Computed values

[DFT-r2SCAN] intermetallic La3Mg3Ir2Pd [P-62m, No. 189]: C11 = 104 GPa, C12 = 55.8 GPa, C13 = 64.9 GPa, C33 = 115 GPa, C44 = 37.8 GPa
[DFT-r2SCAN] Sr5Ta4O15 [P-3m1]: C11 = 265 GPa, C12 = 89.8 GPa, C13 = 79.8 GPa, C33 = 209 GPa, C44 = 41.7 GPa, C14 = 5.7 GPa
[DFT-r2SCAN] Y5AgGa4 [P4/mmm]: C11 = 98.2 GPa, C12 = 51.7 GPa, C13 = 58.7 GPa, C33 = 98.7 GPa, C44 = 51.9 GPa, C66 = 49.4 GPa
[DFT-r2SCAN] BaCN2 [R-3c]: C11 = 41.7 GPa, C12 = 25.0 GPa, C13 = 37.8 GPa, C33 = 129 GPa, C44 = 5.9 GPa, C14 = 3.0 GPa